{"formula": "cubic perovskite rubidium calcium hydride", "case": "substitutional Y impurity at the Ca site, 25% Y substitution", "xc": "AM05", "remark": "doubtful: the moment doesn't fit the electron count, so bands are partly filled on this k-mesh", "total magnetic moment per cell [μB]": 0.726, "highest spin magnetic moment among all atomic sites [μB]": 0.251}
{"formula": "inverse perovskite Sr3SnO", "case": "substitutional S impurity at the Sn site, 1-in-8 replacement", "xc": "DFT (PBEsol)", "remark": "doubtful: the moment doesn't fit the electron count, so bands are partly filled on this k-mesh", "total magnetic moment per cell [μB]": 0.544, "highest spin magnetic moment among all atomic sites [μB]": 0.016}
{"formula": "scandium indium aluminum nitride (Sc4In2AlN7)", "sg": "Cm", "case": "neutral In-site vacancy (site 2 of 2), periodic cell with 42 atoms", "xc": "DFT-LDA", "remark": "doubtful: the moment doesn't fit the electron count, so bands are partly filled on this k-mesh", "total magnetic moment per cell [μB]": 1.244, "highest spin magnetic moment among all atomic sites [μB]": 0.238}
{"formula": "calcium lanthanum ruthenium oxide (Ca2LaRuO6)", "sg": "R-3", "case": "substitutional Co impurity at the Ru site, 1-in-4 replacement", "xc": "DFT (PBEsol)", "remark": "doubtful: the moment doesn't fit the electron count, so bands are partly filled on this k-mesh", "total magnetic moment per cell [μB]": 9.162, "highest spin magnetic moment among all atomic sites [μB]": 1.734}
{"formula": "corundum-type indium oxide", "sg": "R-3c", "case": "substitutional Pd impurity at the In site, 1-in-12 replacement", "xc": "r2SCAN-L", "total magnetic moment per cell [μB]": 0.960, "highest spin magnetic moment among all atomic sites [μB]": 0.592}
{"formula": "indium gallium aluminum phosphide (InGaAl4P6)", "sg": "P3m1", "case": "substitutional Zn impurity at the In site, 1-in-4 replacement", "xc": "r2SCAN meta-GGA", "remark": "doubtful: the moment doesn't fit the electron count, so bands are partly filled on this k-mesh", "total magnetic moment per cell [μB]": 0.556, "highest spin magnetic moment among all atomic sites [μB]": 0.084}
{"formula": "scandium indium chromium oxide (ScIn2CrO6)", "sg": "R3", "case": "substitutional Sn impurity at the Cr site, 1-in-4 replacement", "xc": "DFT-LDA", "remark": "doubtful: the moment doesn't fit the electron count, so bands are partly filled on this k-mesh", "total magnetic moment per cell [μB]": 9.114, "highest spin magnetic moment among all atomic sites [μB]": 2.990}
{"formula": "Al8PAs3Sb4", "sg": "R3m", "case": "substitutional Sn impurity at the Sb site (site 1 of 4), 25% Sn substitution", "xc": "B3PW91", "remark": "doubtful", "total magnetic moment per cell [μB]": 0.000, "highest spin magnetic moment among all atomic sites [μB]": 0.000}